First-principles data

1. Mn2CoIn [F-43m], Pb substituting for In, 1 in 8: r2SCAN meta-GGA (remark: doubtful) mean density of states in a window of roughly ±0.4 eV centred on EF 0.453 states/eV per atom, DOS spin polarization near EF 16.58 %, net spin magnetisation per cell 14.53 Bohr magnetons, maximum site-projected spin moment 3.897 Bohr magnetons
2. Mn2CoS4 [No. 12]: DFT (PBEsol) (remark: not the ground state) mean nearest-neighbour (NN) distance of manganese for a coordination number of 6 2.290 Å
3. LaPd6Cu6 [C2/m], neutral Pd vacancy (site 2 of 3), 26-atom cell: BEEF-vdW mean density of states in a window of roughly ±0.4 eV centred on EF 0.318 states/eV per atom
4. PdNi7 [R-3m], (11-20) surface, 6.3 Å film: r2SCAN meta-GGA mean density of states in a window of roughly ±0.2 eV centred on EF 1.248 states/eV per atom, DOS spin polarization near EF -74.05 %, maximum site-projected spin moment 0.940 Bohr magnetons
5. NbIr [P4/mmm], Ag substituting for Ir, 1 in 16: TM (remark: doubtful: it includes the strain energy of another functional's geometry) substitution energy 1.6 eV
6. W4Al3InO16 [P-1]: EV93 mean density of states in a window of roughly ±0.4 eV centred on EF 0.446 states/eV per atom
7. TaNb2C2 [R-3m], (11-20) surface, 6.3 Å film: DFT (PBEsol) workfunction 3.6 eV
8. Zn2LaSrSi2 (11-20) surface [No. 164], 4.2 Å film: TASK workfunction 2.7 eV
9. Ni3Co2RuTa2 [No. 38]: r2SCAN meta-GGA B0 241 GPa
10. CuC4N2H4Cl2 [C2/m], sheet, 3 layers: HSE06+D3 energy of cleavage 0.3 J m-2
11. B5As3Sb2 (100) surface [No. 5], 11.7 Å film: PET-MAD-S 1.6 (machine-learned potential) specific surface energy 1.7 J m-2
12. InZnAuSc (110) surface [No. 216], 7.0 Å film: r2SCAN meta-GGA (remark: doubtful) mean density of states in a window of roughly ±0.2 eV centred on EF 0.598 states/eV per atom